DFT results

r²SCAN gives NaZnP (P4/nmm) a formation energy of -0.53 eV per atom.
r²SCAN gives ZrSnF6 (Fm-3m) (remark: without LO-TO splitting) a maximum zone-center phonon frequency (no LO-TO splitting) of 605 cm⁻¹.
r2SCAN+rVV10 predicts that ScZrTe4Br (Pmm2, no. 25) has a ρ_calc of 5.36 g/cc, a cohesive energy of the solid of 4.22 eV per atom and a total DOS at the Fermi energy of 0.129 per eV per atom.
r2SCAN, averaged at 300 K predicts that manganese germanium diphosphide chalcopyrite has a ⟨mh*⟩ of 1.20 mₑ.
r²SCAN gives LuMgIn (P-62m) a lowest intraband plasma frequency over all polarization directions of 2.04 eV, a largest principal value of the plasma frequency tensor of 2.74 eV, a r.m.s. velocity on the Fermi surface of 6.06 10⁵ m/s, a ρλ product of 58.0 10⁻¹⁶ Ω m², a ρ × λ (best axis) of 41.9 10⁻¹⁶ Ω m² and a resistivity times electron mean free path along the axis where the product is largest of 71.7 10⁻¹⁶ Ω m².
r2SCAN+rVV10 with independent particles and HSE06's gap, at long wavelengths gives KBr2Cl (P4/mmm, no. 123) (gap: HSE06, wavelength: 589, thickness: 500) an independent-particle refractive index in the long-wavelength limit of 1.87 and a zero-frequency birefringence at the independent-particle level of 0.949.
r2SCAN+rVV10 predicts that TlBaI3 (Pnma) (temperature: 300) has a maximum directional lattice thermal conductivity at room temperature from the Boltzmann transport equation with r2SCAN of 0.42 W m-1 K-1, a lowest principal lattice thermal conductivity at room temperature from the phonon Boltzmann equation with r2SCAN force constants of 0.28 W m-1 K-1, a max/min LTC anisotropy at room temperature (DFT-r2SCAN + BTE) of 1.50, a direction-averaged phonon thermal conductivity of the isotopically pure crystal at room temperature from the Boltzmann transport equation with r2SCAN of 0.33 W m-1 K-1, a r2SCAN+vdW average phonon linewidth-to-frequency ratio at room temperature of 6.1 % and a relative coherence contribution to the lattice thermal conductivity at room temperature (dispersion-corrected r2SCAN) of 36 %.
HSE predicts that Li2GePo3 (Cmc21, no. 36) has a V/N of 33.6 Å³ per atom.